Computed values

| Formula | Space group | Case | Method | Result | experiment |
|---|---|---|---|---|---|
| CsAg2AuTe2 | C2/c | - | r²SCAN | mass per unit volume 6.78 g/cm^3; energy above the convex hull of competing phases 23 meV atom⁻¹; atomization energy per atom 2.86 eV/atom | - |
| MnRuCl6 | R3 | - | r2SCAN+rVV10 | mass per unit volume 3.40 g/cm^3; energy above the convex hull of competing phases -16 meV atom⁻¹; atomization energy per atom 3.39 eV/atom; total DOS at the Fermi energy 0.36 per eV per atom | - |
| zinc blende calcium telluride | - | - | PBE | mass per unit volume 3.11 g/cm^3; atomization energy per atom 3.57 eV/atom | CaTe (B1, Fm-3m): density 4.33 g/cm³; CaTe (Fm-3m): cohesive energy 662 kJ/mol (heats of formation) |
| Ta3Ni4Bi2 | I4/mmm | - | r²SCAN | mass per unit volume 12.43 g/cm^3; energy above the convex hull of competing phases 156 meV atom⁻¹; atomization energy per atom 5.31 eV/atom; total DOS at the Fermi energy 0.55 per eV per atom | - |
| Be11C4N2 | P-4m2 | - | r²SCAN | mass per unit volume 2.53 g/cm^3; energy above the convex hull of competing phases 61 meV atom⁻¹; atomization energy per atom 5.31 eV/atom | - |
| LaNpN3 | Imma | - | r²SCAN | mass per unit volume 9.36 g/cm^3; energy above the convex hull of competing phases 8 meV atom⁻¹; atomization energy per atom 6.08 eV/atom | - |
| LiGeI3 | R3m | - | r2SCAN+D4 | mass per unit volume 4.39 g/cm^3; energy above the convex hull of competing phases 47 meV atom⁻¹ | - |
| Tl2PdCl4 | P4/mmm | - | r²SCAN | mass per unit volume 5.04 g/cm^3; energy above the convex hull of competing phases -8 meV atom⁻¹; atomization energy per atom 2.93 eV/atom | - |
| ZrO2 | I4/m | - | PBE | mass per unit volume 4.14 g/cm^3; energy above the convex hull of competing phases 103 meV atom⁻¹; atomization energy per atom 7.46 eV/atom | ZrO2 (phase not stated): density 6.1 g/cm³ (structural zirconia ceramic), cohesive energy 7.573 eV per atom (heats of formation) |
| jacobsite (Mn ferrite) | - | - | r2SCAN+U | mass per unit volume 4.93 g/cm^3; energy above the convex hull of competing phases -39 meV atom⁻¹ | density 5 g/cm³ (spinel, X-ray density) |
| Na4Fe2ZnP4 | I-42m | - | r²SCAN | mass per unit volume 3.13 g/cm^3; energy above the convex hull of competing phases 100 meV atom⁻¹; atomization energy per atom 3.01 eV/atom | - |
| MoAu2Al7 | I4/mmm | - | r²SCAN | mass per unit volume 6.67 g/cm^3; energy above the convex hull of competing phases 143 meV atom⁻¹; atomization energy per atom 4.05 eV/atom; total DOS at the Fermi energy 0.30 per eV per atom | - |
| bismutocolumbite (bismuth niobate) | - | - | r2SCAN+rVV10 | mass per unit volume 7.36 g/cm^3; energy above the convex hull of competing phases -36 meV atom⁻¹; atomization energy per atom 5.81 eV/atom | BiNbO4 (phase not stated): density 7.297 g/cm³ (from XRD lattice parameters) |
| MnGaGe | P4/nmm | - | r²SCAN | mass per unit volume 6.75 g/cm^3; atomization energy per atom 3.43 eV/atom; total DOS at the Fermi energy 0.432 per eV per atom | - |
| Lu4AgCu3O12 | Pm | - | r²SCAN | mass per unit volume 8.35 g/cm^3; energy above the convex hull of competing phases 35 meV atom⁻¹; atomization energy per atom 5.48 eV/atom | - |
| AgAuF5 | P2/c | - | r²SCAN | mass per unit volume 6.01 g/cm^3; energy above the convex hull of competing phases 22 meV atom⁻¹; atomization energy per atom 2.77 eV/atom | - |
| Ca3Ni4Si11 | Amm2 | - | r²SCAN | mass per unit volume 3.87 g/cm^3; energy above the convex hull of competing phases 34 meV atom⁻¹; atomization energy per atom 4.68 eV/atom; total DOS at the Fermi energy 0.23 per eV per atom | - |
| KThTa2N5 | P4/mmm | - | r²SCAN | mass per unit volume 9.15 g/cm^3; energy above the convex hull of competing phases -2 meV atom⁻¹; atomization energy per atom 6.63 eV/atom | - |
| Cs4BiSbCl12 | R-3m | - | r2SCAN+rVV10 | mass per unit volume 3.76 g/cm^3; energy above the convex hull of competing phases 36 meV atom⁻¹; atomization energy per atom 3.04 eV/atom; total DOS at the Fermi energy 0.32 per eV per atom | - |
| LiSn2As2 | P-3m1 | - | r²SCAN | mass per unit volume 5.26 g/cm^3; energy above the convex hull of competing phases 69 meV atom⁻¹; atomization energy per atom 2.99 eV/atom; total DOS at the Fermi energy 0.38 per eV per atom | - |
| Zr2Rh2PbBi | P-4m2 | - | r²SCAN | mass per unit volume 10.14 g/cm^3; energy above the convex hull of competing phases 18 meV atom⁻¹; atomization energy per atom 5.25 eV/atom; total DOS at the Fermi energy 0.95 per eV per atom | - |
| cubic rubidium hexafluorotitanate | Fm-3m | - | r2SCAN+U | mass per unit volume 3.50 g/cm^3; energy above the convex hull of competing phases 21 meV atom⁻¹ | Rb2TiF6 (P-3m1): density 3.6 g/cm³ |
| Hg3Cd7S8Cl4 | Cm | - | r2SCAN+rVV10 | mass per unit volume 5.10 g/cm^3; energy above the convex hull of competing phases 71 meV atom⁻¹; atomization energy per atom 2.62 eV/atom | - |
| barium tellurite | P21/m | - | r2SCAN+rVV10 | mass per unit volume 5.67 g/cm^3; energy above the convex hull of competing phases -23 meV atom⁻¹; atomization energy per atom 4.81 eV/atom | - |
| SrFe2Si2 | I4/mmm | no spin | r²SCAN | mass per unit volume 5.00 g/cm^3; atomization energy per atom 4.27 eV/atom; total DOS at the Fermi energy 0.65 per eV per atom | - |
| RaGeF4 | Aem2 | - | r2SCAN+rVV10 | mass per unit volume 6.08 g/cm^3; energy above the convex hull of competing phases 39 meV atom⁻¹; atomization energy per atom 4.80 eV/atom | - |
| K2ZnP2O7 | P42/mnm | - | r2SCAN+rVV10 | mass per unit volume 3.07 g/cm^3; energy above the convex hull of competing phases -20 meV atom⁻¹; atomization energy per atom 4.97 eV/atom | - |
| Ni12B6Sb | R-3m | - | PBE | mass per unit volume 7.65 g/cm^3; energy above the convex hull of competing phases 92 meV atom⁻¹; atomization energy per atom 5.31 eV/atom; total DOS at the Fermi energy 0.67 per eV per atom | - |
| Ta2MoS6 | P63/mcm | - | PBE | mass per unit volume 5.55 g/cm^3; energy above the convex hull of competing phases 13 meV atom⁻¹; atomization energy per atom 5.54 eV/atom; total DOS at the Fermi energy 0.59 per eV per atom | - |
| YHfOsIr | P4mm | - | PBE | mass per unit volume 14.37 g/cm^3; energy above the convex hull of competing phases 82 meV atom⁻¹; atomization energy per atom 7.23 eV/atom; total DOS at the Fermi energy 0.27 per eV per atom | - |
| NiV2S4 | C2/m | no spin | r²SCAN | mass per unit volume 4.65 g/cm^3; atomization energy per atom 4.63 eV/atom; total DOS at the Fermi energy 0.648 per eV per atom | - |
| osmium tetraphosphide | P21/c | - | r²SCAN | mass per unit volume 6.61 g/cm^3; energy above the convex hull of competing phases 7 meV atom⁻¹; atomization energy per atom 4.79 eV/atom | OsP4 (r (CdP4 type), P21/c): density 6.78 g/cm³ (298 K, X-ray density) |